Computed values

## Ru3CuAl4 [Pmmm], neutral Ru vacancy (14-fold site), 32-atom cell
optPBE-vdW results
N(E) within ~0.4 eV of EF: 0.353 states/eV per atom

## Mg4RhPd2Ag intermetallic [R-3m]
TM results
N(E) within ~0.4 eV of EF: 0.400 states/eV per atom

## WSi3O8 [C222]
SOGGA11 results
N(E) within ~0.4 eV of EF: 0.469 states/eV per atom

## ordered Sn0.8Ge0.2Se2 [C2/m]
LDA results
N(E) within ~0.4 eV of EF: 0.201 states/eV per atom